DFT results

At the r2SCAN+D3(BJ) level, 3R-MoS₂ (-1.6% biaxial strain parallel to (0001)) shows a calculated band gap of 1.08 eV. According to GGA-PBEsol, Sc₅SbBi₄ [Immm] has an energy of formation of -0.78 eV per atom. According to PBEsol+DMFT, Sn₃InMo₂ [Fmm2] has a calculated band gap of 0.00 eV. According to PET-OMAD-S (machine-learned potential), Pd₃Zr [I4/mmm] has an elastic constant C44 of 93.11 GPa, a Poisson's ratio (Hill average) of 0.316, a longitudinal speed of sound in a polycrystal of 4.987 km/s, a transverse speed of sound in a polycrystal of 2.589 km/s and an elastic Debye temperature of 344.2 K.